Calculated properties

amorphous InGaZnO4 of low density (4.75 g/cm³), O atom (bonded to 1 In, 1 Ga and 1 Zn; to 2 In, 1 Ga and 1 Zn without the defect; 1.85 Å from the defect) at interstitial H (charge +1; as a hydroxyl; nearest metals Zn at 2.4 Å, In at 2.5 Å, Zn at 2.8 Å, Zn at 2.9 Å and Ga at 3.2 Å) by HSE06 on r²SCAN geometries (remark: such values missed their lab check; a learned potential made the glass; includes a lasting rearrangement of the glass) → ¹⁷O C_Q 3.39 MHz